Simulation summary

At the DFT-r2SCAN level, a free-standing 1.18 nm thick (111) film of Mo (space group Im-3m) (13 atomic layers, with 5.8 F atoms/nm² adsorbed in an ordered layer on the top face, 300 K, current along [10-1]) (remark: not checked against measurements) shows a ballistic conductance per unit width at E − E_F = -0.2 eV of 6.70 G₀/nm, a ballistic conductance per unit width at E − E_F = -0.1 eV of 6.66 G₀/nm, a ballistic conductance per unit width at E − E_F = +0.1 eV of 6.03 G₀/nm and a ballistic conductance per unit width at E − E_F = +0.2 eV of 5.24 G₀/nm.